First-principles data

- amorphous HfO2 with 6.7 OH per nm², tetraisopropoxohafnium adsorbed on a full inhibitor layer of aniline (bound by aniline + OH* → C6H6N* + H2O; 4.2 per nm²), less one molecule per cell,, 1.19 nm² cell: transition-state theory on rev-vdW-DF2//r²SCAN+rVV10 (remark: not checked against measurements; crowded by its periodic images; one patch of a glass that a learned potential made; with estimated vibrations) Arrhenius desorption activation energy of the intact molecule at 250 °C 0.81 eV, decadic logarithm of the molecular desorption rate constant in s⁻¹ at 150 °C 10.2, decadic logarithm of the molecular desorption rate constant in s⁻¹ at 250 °C 12.0